Computed values

1. gas-phase dissociative ionization e⁻ + ZnH(NEt2) → ZnH + NEt2⁺ (rearranged) + 2 e⁻: PBE0-D3(BJ)//ωB97X-D3(BJ) (remark: not checked against measurements) thermochemical threshold E_th(0 K) 8.06 eV